First-principles data

Crystal	Symmetry	Functional	ΔEf [eV per atom]
Li4Mn3NbS8	No. 166	r2SCAN	-1.22
Pd3SnTe	Pmmn	r²SCAN+rVV10	-0.41
C16H15N3	No. 2	r²SCAN+rVV10	-0.02
Hf5CuSn3	P63/mcm	r2SCAN	-0.42
ScAu3Al2	P63/mmc	r2SCAN	-0.62
PdIn6Sn2	No. 38	r2SCAN	-0.12
TlRuV2O8	No. 12	r2SCAN	-1.90
DyIrSi	No. 62	r2SCAN	-1.16